formula & symmetry & case & theory & result \\
\hline
orthorhombic zinc gallium oxide & Imma & - & PBEsol & elastic Debye temperature 551.3 K \\
orthorhombic Cl1 H2 Hg1 N1 & Pmma & -0.5% axial strain in the [010] direction & rVV10 & energy relative to the unstrained cell 0.024 meV/atom; uniaxial stress, positive in tension -0.099 GPa \\